Calculated properties

Task: estimate the DFT (LDA) result for D022 NbAl3 (remark: doubtful: it includes the strain energy of another functional's geometry).
Answer: formation energy from the elements -0.43 eV atom⁻¹

Task: estimate the BLYP result for a sheet of CdBr2 (+1% uniaxial strain in its plane, at right angles to a shortest lattice vector) (remark: without LO-TO splitting).
Answer: maximum zone-center phonon frequency (no LO-TO splitting) 160 cm-1

Q: What does optB88-vdW give for trigonal SrPb2Te3 (P-3m1, no. 164)?
A: The electron effective mass m* is 0.17 mₑ.

Q: What does PET-MAD-S 1.6 (machine-learned potential) give for orthorhombic Y3Ir (Cmcm, no. 63) (at 6 GPa)?
A: The volume per atom is 24.7 A^3/atom.

Task: estimate the PBEsol+DMFT result for ZrNiGe (Pnma) (+1% uniaxial strain along [100]).
Answer: largest long-lived d-shell local moment in the paramagnetic state 0.048 μB, largest unscreened (instantaneous) d-shell local moment 1.014 μB and effective mass enhancement 1.170

Q: What does vdW-DF2 give for trigonal Ni2AuCuIn2 (P3m1, no. 156)?
A: The theoretical energy gap is 0.00 eV.

Q: What does GW (G0W0@r²SCAN) give for Cd4Zn2S3Te3 (Cm) (+1% biaxial strain in the (001) plane)?
A: The theoretical energy gap is 1.16 eV.

Q: What does PBEsol+DMFT give for tetragonal LaCoGe6 (P4/mmm, no. 123)?
A: The largest long-lived d-shell local moment in the paramagnetic state is 0.199 μB, the largest unscreened (instantaneous) d-shell local moment is 1.378 μB and the effective mass enhancement is 1.130.